DFT results

We ran HSEsol on orthorhombic CaNaBrCl$_4$ (Pnma) and found that its formation enthalpy is -1.65 eV per atom.
We ran DD-r²SCANH with spin-orbit coupling on tetragonal SnZnTeO$_6$ (P4$_2$nm) and found that its computed energy gap is 3.77 eV.
When tetragonal LaSbS$_4$ (I4$_1$/a) is calculated with hybrid DFT (HSE06), the computed energy gap is 1.39 eV.
We ran r²SCAN+rVV10 on hexagonal AlIn$_5$S$_9$ (P6$_3$cm) and found that its D$_{calc}$ is 4.49 g/cm^3 and its E$_{coh}$ per atom is 3.78 eV per atom.
We ran DFT (r2SCAN) on tetragonal BaSiI (I-42m) and found that its volume per atom is 40.2 A^3/atom.
When CsTaB2O6 (Pmn21) is calculated with r²SCAN+rVV10, the net spin moment is 0.00 μB per atom.
We ran hybrid DFT (HSE06) on monoclinic SnGeSeS (P2$_1$/m) and found that its computed energy gap is 1.28 eV.
We ran TASK on monoclinic MgLi$_3$GeP$_3$ (Cc) and found that its computed TASK band gap indirectness (E$_{dir}$ − E$_g$) is 0.09 eV.
We ran r²SCAN+rVV10 on a monoclinic AlSbB$_2$O$_6$(10-1) slab (C2) and found that its surface energy per unit area is 1.12 J/m^2.
We ran r²SCAN with the coupling to phonons on TiMo2C2 (R-3m) (spin-orbit: if heavy) and found that its γ (r2SCAN, with SOC correction if any) is 12.79 mJ/(mol K²).
We ran r²SCAN+rVV10 on orthorhombic ZrLu$_2$S$_5$ (Pnma) and found that its bulk modulus is 97 GPa.
When rhombohedral ZnY$_3$LiAs$_4$ (R3m) is calculated with r²SCAN+rVV10, the formation enthalpy is -1.40 eV per atom.